monolayer Al2S2Se in the α-In2Se3 structure with atomic sequence S–Al–S–Al–Se from bottom to top, relaxed from a polar seed structure with metal-anion tetrahedra below and octahedra above by r2SCAN+rVV10 (remark: not checked against measurements) → shortest Al–S bond length for 4-coordinate Al 2.17 Å, maximum Al–S bond length for Al with coordination number 4 2.31 Å, Al-Se distance for Al with 6 neighbors 2.44 Å, Al-S distance for Al with 6 neighbors 2.57 Å